First-principles data

crystal & system & functional & remark & Ru 3d5/2 binding energy (referenced to the Fermi level, calibrated to one measured line) [eV] & ruthenium 3d5/2 core-electron binding energy shift (ΔCEBE) from the same level in the substrate [eV] \\
\hline
bare Ru(0001) & surface Ru atom (bonded to 9 Ru, and to C and Mo of the adsorbate; level with the adsorbate-free surface's top heavy atom) beside intact adsorbed Mo(C6H6)2, coverage 0.99 per nm² & RPBE ΔSCF on r²SCAN+rVV10 geometries & its lab check passed, but had no case like this; partly dissociated, with a bond stretched by over 18%; at best metastable, as a reacted form is lower & 279.64 & -0.35 \\